Q: What does r2SCAN meta-GGA give for a Zn atom (bonded to 3 O; to 4 O without the defect; 2.79 Å from the defect) at an O vacancy holding one H (charge -1; as H on metal; the missing O was bonded to 1 In and 2 Zn; nearest metals Zn at 1.9 Å, In at 2.4 Å, Zn at 2.8 Å, Ga at 3.2 Å and Ga at 3.4 Å) in low-density a-InGaZnO$_4$ (ρ = 5.24 g/cm³) (remark: not checked against measurements; a learned potential made the glass; metals trap two of the electrons, and in HSE06 such forms are almost never as stable as charge +1; without the cell's charged background, about 0.2 eV higher per unit of positive charge; with the core hole its sign may differ)?
A: The initial-state Zn 1s binding-energy shift (relative to its element's mean in the defect-free film) is 1.10 eV and the initial-state Zn 1s binding-energy shift (relative to the same atom without the defect) is 1.30 eV.